First-principles data

triclinic uranyl sulphate (P-1) was studied in r2SCAN+rVV10, where its calculated bandgap energy equals 2.51 eV.
Within DFT-r2SCAN, monoclinic HfVO4 (C2/m) is found to have a formation energy of -3.14 eV atom⁻¹.
monoclinic Lu4Hf3Se12 (C2/m) was studied in r2SCAN+D4, where its bulk modulus B0 equals 32 GPa.
Measurements on ZnB2O4 (phase not stated) find a density of 4.2 g/cm³ (single crystal). tetragonal zinc metaborate (I-4) was studied in r2SCAN+U, where its calculated density equals 4.32 g/cm³.